{"compound": "a free-standing (011) film of 8 cation layers cut from polar orthorhombic (Pca21) ZrO2", "system": "polar axis c, 1×2 cell, with 1 × (F⁻ added on the positive face and O replaced by F on the negative face) per 76 Å² cell", "method": "r2SCAN on r2SCAN+rVV10 geometries", "remark": "not checked against measurements; it may have no barrier to the lower form; only metastable", "vacuum level difference between the polar faces (positive minus negative) [eV]": 0.19}